formula  space group  system  theory  density of states within about 0.2 eV of the Fermi energy [states/eV per atom]  spin polarization around the Fermi energy [%]  maximum site-projected spin moment [Bohr magnetons]
FePd  R-3m  (11-20) surface, 9.5 Å film  DFT-PBEsol  0.879  -67.91  3.138